{"formula": "hydroxylated α-cristobalite SiO₂(101) (single silanols, 4.9 OH/nm²)", "case": "reaction O-GaCl2* + H2O → O-GaCl(OH)* + HCl (co-reactant's ligand exchange; following O-H* + GaCl3 → O-GaCl2* + HCl; the grafted Ga is bonded to one O and one OH of the surface), 1.63 nm² cell", "xc": "r²SCAN+rVV10", "length of the new Ga-O bond in the product [Å]": 1.80}
{"formula": "GaN(101̄0) surface with one NH₂ bonded to each topmost Ga atom and one H to each topmost N atom", "case": "reaction NH2* + HCOOH → O2CH* + NH3 (surface group's replacement), 0.99 nm² cell", "xc": "r²SCAN+rVV10", "length of the new Ga-O bond in the product [Å]": 1.91}